Calculated properties

Calculations on orthorhombic AlNi<sub>2</sub>Ba in Pmmn with r2SCAN yield a C44 of 12.7 GPa, a C55 of 12.0 GPa and a C66 of 33.2 GPa.